DFT results

crystal  symmetry  method  remark  highest zone-center phonon frequency [cm-1]
AgAlCuZn  P4mm  PET-OMat-S (machine-learned potential)  doubtful: it relaxed to a cell whose proportions differ from the given one's by over 8%; without LO-TO splitting  255